| Crystal | Space group | System | Method | Remark | Result |
|---|---|---|---|---|---|
| Al2O3 on 4H-SiC(0001) | - | Al atom (bonded to 1 H at 1.76 Å and 4 O at 1.78 to 1.96 Å; bonded to the added H; 1.6 Å into the amorphous Al2O3 from the interface at the Si face (0001) of 4H-SiC) at interstitial H (charge -1; 2.8 Å into the amorphous Al2O3 from the interface at the Si face (0001) of 4H-SiC) in a stack | r2SCAN ΔSCF on HSE06 geometries | atoms' shifts narrowly missed their lab check; one small model of the interface; includes a wider rearrangement of the stack; atoms move off their sites; the frozen core made Al's shifts 12% off in test molecules | ΔE$_B$(Al 2p) referenced to the average line position inside the a-Al$_2$O$_3$ layer without the defect -0.97 eV |
| reaction 2 Ni(dmap)2(g) + 4 SiHCl3(g) → Ni2Si(s) + 4 CH3N(CH3)CH2C(CH3)O(g) + 3 SiCl4(g) + 4 H2(g) | - | dmap: 1-dimethylamino-2-propoxide | rev-vdW-DF2 | this method missed its lab check, putting depositions too far uphill | reaction energy (electronic) 0.43 eV; reaction free energy at 200 °C with each gas at 1 bar -4.34 eV; reaction free energy at 300 °C with each gas at 1 bar -5.19 eV; reaction free energy at 400 °C with each gas at 1 bar -6.03 eV |
| Si replacing Al near the interface of an amorphous Al$_2$O$_3$ layer on amorphous SiO$_2$ | - | 0.1 Å into the amorphous Al2O3 from interface 2, at a site bonded to 4 O, Fermi level at the VBM of amorphous Al2O3, against Si and fcc Al | HISS | one site in one model; a hybrid's energy for a metal is a doubtful reference; not checked against measurements | defect formation energy in charge state +1 -2.97 eV; defect formation energy in charge state 0 3.46 eV |
| diamond cubic elemental silicon | Fd$\bar{3}$m, No. 227 | gallium-tellurium pair (Ga$_\text{Si}$–Te$_\text{Si}$), charge 0, spin 1/2, about C3v symmetry, nucleus: Si with 4 Si at 2.35 to 2.36 Å, 5.77 Å from the atom with the most spin, mean of 6 alike | r2SCAN on HSE06 geometries | the cell is far too small for this state; sensitive to the k-mesh | site spin magnetisation (Voronoi-cell integration) 0.007 electrons |
| transfer of one hydrogen atom from Ni(CH$_2$CHCH$_2$)$_2$* to the surface, leaving Ni(CH$_2$CHCH$_2$)(CH$_2$CHCH)*, on Al/Ni-terminated NiAl(110) with Ni preadsorbed at an areal density of 22.4 nm⁻² | - | supercell area of 0.94 nm² | optB88-vdW//rev-vdW-DF2 | the same calculation in rev-vdW-DF2 missed its lab check on clean surfaces' barriers; the surface itself rearranges | TS energy vs. gas-phase reactant -2.49 eV |
| alpha-quartz GeO2 | P3121 | Mg on Ge's site, net spin 4 μB at charge +2 and 3 μB at charge +1, in a metastable form at charge +2 and +1 | DFT-HSE06 | the same atoms are lower as another defect | mass-weighted atomic displacement between the relaxed +2 and +1 charge states 3.14 amu^½ Å; largest shift in atomic position between the relaxed +2 and +1 charge states 0.26 Å |
| Ru diffusion along the coincidence interface of Cu(111) with N-terminated WC-type TaN(0001) | - | 4:3 lattice match, 30° rotation, strains of -0.6% and -0.6% in TaN | DFT-PBEsol | the same calculation in r2SCAN missed its lab check; an idealized interface | segregation energy from the Cu lattice interior, most stable bulk site as reference (negative = stable segregation) -0.31 eV |
| SiO$_2$(101) surface (α-cristobalite) bearing 4.9 OH/nm² as single silanols | - | reaction O-SiMe(OMe)2* + O3 → O-Si(OMe)2(OOOMe)* (oxidant's insertion; following O-H* + SiMe(OMe)3 → O-SiMe(OMe)2* + MeOH; the grafted Si is bonded to one O of the surface), 1.63 nm² supercell | HSE06-D3(BJ)//r2SCAN+rVV10 | not checked against measurements | E$_{ads}$ before reaction (negative = bound) -0.22 eV |